First-principles data

Crystal & System & Theory & sub-direct-gap refractive index at 589 nm calculated with the HSE06 hybrid functional & Δn at 589 nm (HSE06 bands, for hν < direct Eg) \\
\hline
zircon (ZrSiO4) & wavelength: 589 & HSE06 with independent particles, at 589 nm & 1.89 & 0.058 \\